First-principles data

[DFT-HSE06] corundum-type Ti2O3 (space group R-3c), Y substituting for Ti, 1 in 16 (remark: doubtful: a missing or small moment may come from starting with too little spin, or none): substitution energy = -0.15 eV
[MACE-MPA-0 (machine-learned potential)] Co3Al2Si (space group P4/mmm), Sn substituting for Al, 1 in 8: substitution energy = 1.91 eV
[BEEF-vdW] In2PAs (space group Cm, no. 8), iron at the indium position (Fe_In) (site 1 of 8), substituted fraction x = 1/16 (remark: doubtful: it includes the strain energy of another functional's geometry): substitution energy = 1.45 eV
[r²SCAN+D3(BJ)-ATM] K2NiF4-type Ba2ZrO4, calcium at the barium position (Ca_Ba), substituted fraction x = 1/10: substitution energy = 0.55 eV
[DFT-r2SCAN] Pd6SnBi2 (space group Cm), Al substituting for Sn, 1 in 4: substitution energy = -0.47 eV
[DFT-r2SCAN] SrCuPtGe2 (space group I-4m2), Si substituting for Ge, 1 in 10: substitution energy = -0.23 eV
[PET-OMAD-S (machine-learned potential)] CaGe2O5 (space group P-1, no. 2), magnesium at the calcium position (Mg_Ca), substituted fraction x = 1/4: substitution energy = 1.59 eV
[rev-vdW-DF2] famatinite Cu3SbS4 (space group I-42m), Zr substituting for Sb, 1 in 4 (remark: doubtful: it includes the strain energy of another functional's geometry): substitution energy = -3.97 eV
[PET-MAD-S 1.6 (machine-learned potential)] Zr4Ag (space group I4/mmm, no. 139), cadmium at the silver position (Cd_Ag), substituted fraction x = 1/5: substitution energy = -0.11 eV
[DFT-HSE06] K2CaMgAs2 (space group P-4m2), Sn substituting for As, 1 in 8 (remark: doubtful: it includes the strain energy of another functional's geometry): substitution energy = 2.22 eV
[DFT-HSE06] SrBeSbH (space group P3m1, no. 156), arsenic at the antimony position (As_Sb), substituted fraction x = 1/9 (remark: doubtful: it includes the strain energy of another functional's geometry): substitution energy = -0.33 eV
[MACE-MPA-0 (machine-learned potential)] La6IrCo (space group R-3, no. 148), nickel at the cobalt position (Ni_Co), substituted fraction x = 1/4: substitution energy = -0.14 eV